Compound & Symmetry & System & Method & Remark & Result \\
\hline
tetragonal TaP & I4$_1$md & suspended (001)-oriented film, 1.14 nm in thickness,, 8 atomic layers, unlike faces with the top one Ta-terminated, with 9 H atoms/nm² adsorbed in an ordered layer on the top face & PBEsol on rescaled r2SCAN geometries & this method missed its lab check on elements' work functions & electron work function W, mean of the top and bottom sides 5.31 eV \\
orthorhombic PdSi & Pnma & isolated [100] wire in vacuum, 0.97 nm in diameter,, 28 atoms per repeat, as Pd14Si14 & DFT-r2SCAN & this method missed its lab check on elements' work functions; partly reconstructed from the ideal cut & workfunction ϕ 4.72 eV \\
cubic Ag & Fm-3m & suspended (111)-oriented film, 1.19 nm in thickness,, 5 atomic layers, with 6.9 N atoms/nm² adsorbed in an ordered layer on the top face & PBEsol on rescaled r2SCAN geometries & this method missed its lab check on elements' work functions & electron work function W, mean of the top and bottom sides 5.38 eV \\
initially unpassivated rhodium (111) surface with sulfur adsorbed to an areal density of 12.1 atoms/nm² & - & 0.75 nm² cell & RPBE//r2SCAN+rVV10 & a rebuilt layer, which a real surface needn't reach; r2SCAN+rVV10 missed its lab check on level shifts; r2SCAN+rVV10's magnetism here may be an artefact & electronic work function 4.74 eV; work function shift with respect to the unmodified surface -0.25 eV \\
initially unpassivated iridium (111) surface with oxygen adsorbed to an areal density of 15.7 atoms/nm² & - & 0.76 nm² cell & rev-vdW-DF2//r2SCAN+rVV10 & a rebuilt layer, which a real surface needn't reach; r2SCAN+rVV10 missed its lab check on level shifts & electronic work function 6.71 eV; work function shift with respect to the unmodified surface 0.94 eV \\
an adlayer of acac on Al/Cu-terminated η2-CuAl(001) (axes b < c < a) & - & 1.23 nm² cell, acac: acetylacetonate & rev-vdW-DF2 & the surface itself rearranges; at best metastable in rev-vdW-DF2; the program warned about an electronic state; may be far too high, as forms that rebuild the surface were set aside & WF at 4.9 per nm² 3.19 eV; mean Bader charge per adsorbate at 4.9 per nm² -1.17 e \\
hexagonal Al$_3$Ir & P6$_3$/mmc & suspended (10-10)-oriented film, 1.2 nm in thickness,, 10 atomic layers, both faces Al-terminated & PBEsol on rescaled r2SCAN geometries & this method missed its lab check on elements' work functions; partly reconstructed from the ideal cut & workfunction ϕ 4.18 eV \\
OsAl & Pm-3m & free-standing 1.05 nm thick (100) film, 7 atomic layers, both faces Al-terminated & PBEsol on rescaled r2SCAN geometries & this method missed its lab check on elements' work functions & workfunction ϕ 3.13 eV \\